Computed values

Task: estimate the HSE06 result for the point defect Ga_P[0] (site 1 of 3) in Ga3Al3P5As (space group No. 3) (relative to the pure elements, supercell of 24 atoms) (remark: doubtful: it includes the strain energy of another functional's geometry).
Answer: defect formation energy 3.3 eV

Q: What does r2SCAN+D3(BJ) give for the point defect Se_O (site 1 of 2) in molybdenum oxide (MoO2) (space group No. 160) (substitution level 1/24)?
A: The substitution energy is 2.6 eV.

Task: estimate the PBEsol result for Cd substituting for Al in AuAl (space group P-31m) (1 in 18).
Answer: substitution energy 0.9 eV

Task: estimate the PBEsol result for the point defect V_I[0] in Cd4AsSe2I (space group No. 121) (supercell of 32 atoms) (remark: doubtful).
Answer: net spin moment of the cell 0.169 μB and largest spin moment on one atom 0.005 μB

Task: estimate the HSE06 result for the point defect N_i[0] in Pt-In compound Pt3In (space group No. 12) (Pt-rich case, periodic cell with 32 atoms) (remark: doubtful: it includes the strain energy of another functional's geometry).
Answer: defect formation energy 3.1 eV

Q: What does HSE06 give for a (100)-oriented surface of potassium manganese chloride (KMnCl3) (space group No. 127) (thickness t = 6.9 Å) (remark: not the ground state)?
A: The mean distance to the nearest neighbour is 2.572 Å, the distance between the film's outermost nuclei is 6.138 Å and the shortest distance between two atoms is 2.343 Å.

Task: estimate the HSE06 result for the Ni-In compound Ni2In3 (space group No. 164).
Answer: density of states within about 0.4 eV of the Fermi level 0.261 states/eV per atom

Q: What does r²SCAN give for a (001)-oriented surface of Co-Pt compound CoPt2 (space group No. 141) (thickness t = 22.9 Å)?
A: The mean distance to the nearest neighbour is 2.670 Å, the distance between the film's outermost nuclei is 21.19 Å and the shortest distance between two atoms is 2.627 Å.